Computed values

Calculations on adsorbed atomic H on the (111) surface of Rh in Fm-3m (unreconstructed, with the B step (close-packed, with a triangular microfacet), on the vicinal (332) surface with terraces 12.3 Å wide, one H per 8.0 Å of step, with H at the step, bonded to 1 Rh of the terrace, 2 Rh of the step's foot and 1 Rh of the step's edge) with DFT-PBEsol (remark: not checked against measurements; on a coarse k-mesh; may be a saddle) yield an energy above its best site at the step of 0.22 eV.
With DFT-PBEsol, we obtain for Cl atom adsorption on the (111) surface of Co in Fm-3m, No. 225 (surface: vicinal (332) (unreconstructed), step: B (close-packed, triangular microfacet), terrace width: 11.3 Å, coverage: 1 Cl/7.3 Å of step, site: hcp at step, coordination: 1 Co_edge + 2 Co_terrace) (remark: not checked against measurements; on a coarse k-mesh; may be a saddle) an energy above its best site at the step of 0.29 eV.
Calculations on N atom adsorption on the (110) surface of W in Im-3m, No. 229 (unreconstructed vicinal (5 4 -1) surface, steps along [1-11], terrace width 11.6 Å, one N per 8.2 Å of step length, N at a step site, bound to 1 step-edge and 2 terrace W atoms) with DFT-PBEsol (remark: not checked against measurements; on a coarse k-mesh; may be a saddle) yield an energy above its best site at the step of 0.17 eV.